{"compound": "(100)-oriented TlNbOF4 surface", "space_group": "C2, No. 5", "system": "film thickness 4.6 Å", "method": "HLE16", "valence band maximum below the vacuum level [eV]": 10.11}
{"compound": "(110)-oriented ZrPdAg surface", "space_group": "I4mm, No. 107", "system": "film thickness 9.8 Å", "method": "rev-vdW-DF2", "remark": "doubtful: it includes the strain energy of another functional's geometry", "surface energy σ [J m-2]": 1.61}
{"compound": "VNi2Ga", "space_group": "I4/mmm", "system": "W substituting for V, 1 in 8", "method": "r²SCAN", "remark": "doubtful: it relaxed to a cell whose proportions differ from the given one's by over 8%", "mean density of states in a window of roughly ±0.4 eV centred on E_F [states/eV per atom]": 0.824}
{"compound": "PdZrMoSe6", "space_group": "Cm, No. 8", "system": "2D sheet, 1 layer thick", "method": "rVV10", "heat of formation [eV per atom]": -0.50}